Computed values

Cu₃In₂Sn₃ (#166) by DFT-LDA (remark: without LO-TO splitting) -> highest Γ-point phonon frequency 244 cm^-1
NaP₃O₈ (#12) by HSE -> unit cell dimension a 7.575 Å, b-axis lattice constant 4.838 Å, c-axis length 7.495 Å, theoretical density 2.949 g cm⁻³, mean nearest-neighbour distance 1.600 Å, lattice parameter β (conventional cell) 90.51 deg
C10H16O5 (P1), at 1 GPa by HSE06+D3(BJ) -> calculated direct gap E_g,dir 7.401 eV
OsTe₂Br₁₂ (#12) by r²SCAN+rVV10 -> Te-site bond length averaged over the 3 nearest neighbours 2.524 Å
Os₈Al (#139) by r²SCAN -> volume per atom 14 Å³ per atom
ZrNbSi₄C₆ (#25) by MACE-MPA-0 (machine-learned potential) -> enthalpy of formation -0.1 eV/atom
Cs4MgCdPb2 (C2/m) by HSE -> calculated direct gap E_g,dir 0.536 eV
Nb₂W₇ (#164) by HSE (remark: doubtful) -> mean density of states in a window of roughly ±0.2 eV centred on E_F 0.278 states/eV per atom
Sr2CoPd3Ga4 (P-4m2) by PBEsol+SOC -> calculated band gap 0.0 eV
Ti2Al7 (Fmmm) by WC -> mean density of states in a window of roughly ±0.2 eV centred on E_F 0.515 states/eV per atom
Ni₂CuSn (#123), lattice parameters set to Pd₂CuSn values by r²SCAN -> calculated band gap 0.0 eV
Pd₈InSn₂ (#12) by GGA-PBEsol -> enthalpy of formation -0.5 eV/atom
ordered Ta₀.₅Nb₀.₅Rh₃ (#123), (001) in-plane biaxial strain of -1.5% by HSE -> mean density of states in a window of roughly ±0.2 eV centred on E_F 0.334 states/eV per atom
UPt₂Ge₂ (#139) by PET-OMat-S (machine-learned potential) -> volume per atom 19 Å³ per atom
Cd₃Sn₂Se₂Te₃ (#12) by r²SCAN-L -> mean density of states in a window of roughly ±0.2 eV centred on E_F 0.077 states/eV per atom
ScSnF₅ (#71) by r²SCAN -> calculated band gap 3.3 eV
TlBi₂ (#191) by r²SCAN+D3(BJ) -> mean density of states in a window of roughly ±0.2 eV centred on E_F 0.456 states/eV per atom, Fermi-surface average of v_F 10.84 10⁵ m/s
WCu (#51) by PET-OMat-S (machine-learned potential) -> enthalpy of formation 0.3 eV/atom
Li₂TlGaSe₄ (#121), strained +1.5% in shear between [001] and [110] by GGA-PBEsol -> hole effective mass (harmonic mean over directions) 0.323 m₀, E_strain 0.263 meV atom⁻¹, shearing stress 0.225 GPa
MgWO₄ (#88) by r²SCAN -> enthalpy of formation -2.5 eV/atom [observed: MgWO4 (P2/c): formation enthalpy = -1516 kJ/mol (298 K)]
K2AgAuS2 (P-6m2) by r²SCAN -> theoretical density 4.989 g cm⁻³, mean nearest-neighbour distance 2.792 Å, unit cell dimension a 4.324 Å, c-axis length 9.191 Å, S-site bond length averaged over the 3 nearest neighbours 2.496 Å
Na₄Y₂ScInTe₈ (#12) by MACE-MPA-0 (machine-learned potential) -> volume per atom 31 Å³ per atom
anatase TiO2 (I41/amd), -1% biaxial strain in the (001) plane by GGA-PBEsol -> E_strain 2.047 meV atom⁻¹, mean biaxial stress (tension positive) -2.748 GPa
Fe₃Ir₂PdNi₆ (#25) by MACE-MPA-0 (machine-learned potential) -> arithmetic mean of the Voigt and Reuss shear moduli 103.5 GPa, E_VRH 267.3 GPa, Poisson's ratio (Voigt–Reuss–Hill average) 0.292, longitudinal acoustic velocity (polycrystalline average) 5.559 km/s, isotropic aggregate V_S 3.014 km/s, Debye temperature derived from elastic moduli 434.0 K